HfPt2S6 [C2/m] by r2SCAN+D3(BJ) -> harmonic mean of the directional hole effective masses 0.797 m_0
Ge2Bi2Se5, two-dimensional structure, in-plane ε_xx = ε_yy = -0.5% by TPSS -> calculated E_g^dir 0.857 eV